DFT results

Ra3CaN2F2 (Cm, monoclinic) by r²SCAN -> ρ 7.26 g/cm^3, decomposition energy (negative if stable) 67 meV atom⁻¹, E_coh 4.06 eV atom⁻¹
NaSr3SbO6 (R-3c) by r²SCAN -> ρ 5.23 g/cm^3, decomposition energy (negative if stable) -73 meV atom⁻¹, E_coh 4.95 eV atom⁻¹
KSnSb (P63mc, hexagonal) by r²SCAN -> ρ 4.21 g/cm^3, decomposition energy (negative if stable) -40 meV atom⁻¹, E_coh 2.66 eV atom⁻¹
Mg2V8O15 (C2/c, monoclinic) by r²SCAN -> ρ 4.68 g/cm^3, decomposition energy (negative if stable) 15 meV atom⁻¹, E_coh 6.05 eV atom⁻¹, N(EF) 0.35 per eV per atom
PdSn4 (Ccce, orthorhombic) by GGA-PBEsol -> ρ 8.20 g/cm^3, decomposition energy (negative if stable) -11 meV atom⁻¹, N(EF) 0.33 per eV per atom
tungsten pentoxide (Cmmm, orthorhombic) by r²SCAN -> ρ 8.05 g/cm^3, decomposition energy (negative if stable) 67 meV atom⁻¹, E_coh 6.47 eV atom⁻¹, N(EF) 0.16 per eV per atom
Na3MoO4 (Pmn21, orthorhombic) by r²SCAN+U -> ρ 3.07 g/cm^3, decomposition energy (negative if stable) 60 meV atom⁻¹
InAl2Sb3 (Cc, monoclinic) by r²SCAN+rVV10 -> ρ 4.80 g/cm^3, decomposition energy (negative if stable) 1 meV atom⁻¹, E_coh 3.31 eV atom⁻¹
PtCrO4 (I41md, tetragonal) by r²SCAN+U -> ρ 8.41 g/cm^3, decomposition energy (negative if stable) -14 meV atom⁻¹, N(EF) 0.33 per eV per atom
PbSb2O6-type calcium metaantimonate by r²SCAN -> ρ 5.23 g/cm^3, decomposition energy (negative if stable) -78 meV atom⁻¹, E_coh 4.76 eV atom⁻¹
AlZrN2 (P4/mmm, tetragonal) by r²SCAN -> ρ 5.65 g/cm^3, decomposition energy (negative if stable) 513 meV atom⁻¹, E_coh 5.99 eV atom⁻¹, N(EF) 0.21 per eV per atom
Li2PtAl (F-43m, cubic) by r²SCAN -> ρ 7.21 g/cm^3, decomposition energy (negative if stable) -17 meV atom⁻¹, E_coh 3.83 eV atom⁻¹, N(EF) 0.33 per eV per atom
Ti5Fe3 (Im-3m, cubic) by r²SCAN -> ρ 5.79 g/cm^3, decomposition energy (negative if stable) 87 meV atom⁻¹, E_coh 4.76 eV atom⁻¹, N(EF) 0.72 per eV per atom
Cu7V6O19 (P-1) by r²SCAN+U -> ρ 5.11 g/cm^3, decomposition energy (negative if stable) 0 meV atom⁻¹
CuAlSeS (Cc, monoclinic) by r²SCAN -> ρ 4.20 g/cm^3, E_coh 4.10 eV atom⁻¹
Ca4Bi2O (I4/mmm) by r²SCAN+rVV10 -> ρ 5.40 g/cm^3, decomposition energy (negative if stable) -65 meV atom⁻¹, E_coh 4.16 eV atom⁻¹